compound, symmetry, theory, result
rhombohedral In₃GaAl₄N₈, "R3̄m, #166", r²SCAN, a-axis length 3.036 angstrom; lattice parameter c 60.23 angstrom
monoclinic Sn₃Ge₃Si₅C, "Cm, #8", PET-OMat-S (machine-learned potential), formation energy 0.26 eV per atom